DFT results

r2SCAN+rVV10 predicts that EtSH adsorbed on Si(100)-(2×1), with one F on each dimer atom (coverage 0.85 per nm², intact) has a shortest nonbonded S···Si distance between adsorbate S and surface Si of 3.58 Å.